Simulation summary

Calculations on the (010) surface of HfZrBi (space group Pnma) (7.8 Å film) with r2SCAN yield a density of states within about 0.2 eV of the Fermi energy of 0.949 states/eV per atom. Calculations on Sr2LaAg6 (space group P6/mmm) with PBEsol yield a density of states within about 0.2 eV of the Fermi energy of 0.522 states/eV per atom, a G_VRH of 18.39 GPa, an E_Hill of 49.21 GPa, an elastic constant C11 of 97.06 GPa, an elastic constant C12 of 64.72 GPa and an elastic constant C13 of 33.15 GPa. Calculations on the (010) surface of Hf2CuGe (space group P21/m) (7.5 Å film) with PBEsol yield a density of states within about 0.2 eV of the Fermi energy of 0.749 states/eV per atom. Calculations on the (110) surface of Hf8Sn (space group I4/mmm) (13.4 Å film) with r2SCAN yield a density of states within about 0.2 eV of the Fermi energy of 1.427 states/eV per atom. With PBEsol, we obtain for tetragonal Ag₄Sn(1 1 0) (space group #87) (9.2 Å slab) a density of states within about 0.2 eV of the Fermi energy of 0.304 states/eV per atom. With HSE06, we obtain for BaZn2Sb2 (space group P4/nmm) (remark: doubtful) a density of states within about 0.2 eV of the Fermi energy of 0.291 states/eV per atom. Calculations on LuPtSn (space group P-62m) with r2SCAN yield a density of states within about 0.2 eV of the Fermi energy of 0.296 states/eV per atom. Calculations on the (10-10) surface of YNi2Ge (space group P63/mmc) (7.0 Å film) with r2SCAN yield a density of states within about 0.2 eV of the Fermi energy of 0.703 states/eV per atom. With HSE06, we obtain for orthorhombic MnFe₃PtPd(1 1 0) (space group #25) (8.5 Å slab) a density of states within about 0.2 eV of the Fermi energy of 0.349 states/eV per atom, a near-E_F spin polarization of -35.06 % and a maximum atom-resolved spin moment of 4.277 μB. Calculations on tetragonal GdScSi (space group #139) with r2SCAN yield a density of states within about 0.2 eV of the Fermi energy of 0.448 states/eV per atom, a near-E_F spin polarization of 51.81 % and a maximum atom-resolved spin moment of 7.023 μB. Calculations on rhombohedral KTiS₂ (space group #160) with PBEsol yield a density of states within about 0.2 eV of the Fermi energy of 0.669 states/eV per atom and a mean Fermi velocity ⟨v_F⟩ of 2.889 10⁵ m/s. With PBEsol, we obtain for the (10-11) surface of Mg6PtAg2 (space group P-3m1) (11.0 Å film) a density of states within about 0.2 eV of the Fermi energy of 0.441 states/eV per atom. With MVS, we obtain for tetragonal Sr₂PdAg(1 1 0) (space group #123) (10.6 Å slab) (remark: doubtful) a density of states within about 0.2 eV of the Fermi energy of 0.521 states/eV per atom. With HSE12s, we obtain for cubic LiCu₂Si (space group #225) a density of states within about 0.2 eV of the Fermi energy of 0.183 states/eV per atom and a mean Fermi velocity ⟨v_F⟩ of 12.97 10⁵ m/s. With mBEEF, we obtain for tetragonal Ir₂PdSi₂(1 0 0) (space group #127) (17.5 Å slab) a density of states within about 0.2 eV of the Fermi energy of 0.407 states/eV per atom. Calculations on orthorhombic In₂BiTe(0 1 0) (space group #63) (8.9 Å slab) with PBEsol (remark: doubtful) yield a density of states within about 0.2 eV of the Fermi energy of 0.366 states/eV per atom. Calculations on Nb3W3Mo2 (space group Immm) with HSE12 yield a density of states within about 0.2 eV of the Fermi energy of 0.378 states/eV per atom. Calculations on orthorhombic La₃In₂(0 1 0) (space group #71) (11.1 Å slab) with PBEsol yield a density of states within about 0.2 eV of the Fermi energy of 1.201 states/eV per atom. Calculations on tetragonal La₄Zn₂O(0 0 1) (space group #139) (14.6 Å slab) with HSE06 yield a density of states within about 0.2 eV of the Fermi energy of 0.660 states/eV per atom. With r²SCAN+rVV10, we obtain for orthorhombic RhNi₃Si₂(0 1 0) (space group #26) (13.8 Å slab) a density of states within about 0.2 eV of the Fermi energy of 0.295 states/eV per atom. With r2SCAN, we obtain for monoclinic Fe₂CoPdNi₂(1 0 0) (space group #12) (15.1 Å slab) a density of states within about 0.2 eV of the Fermi energy of 0.729 states/eV per atom, a near-E_F spin polarization of -62.81 % and a maximum atom-resolved spin moment of 3.251 μB. With HSE12s+SOC, we obtain for orthorhombic InTeS (space group #63) a density of states within about 0.2 eV of the Fermi energy of 0.098 states/eV per atom. With LDA, we obtain for cubic AgAl(0 0 1) (space group #227) (4.0 Å slab) (remark: doubtful: the k-mesh, or the interpolation on it, may be too coarse) a density of states within about 0.2 eV of the Fermi energy of 0.449 states/eV per atom. Calculations on the (010) surface of PtPd5GeSi2 (space group Amm2) (16.7 Å film) with HSE12s yield a density of states within about 0.2 eV of the Fermi energy of 0.162 states/eV per atom.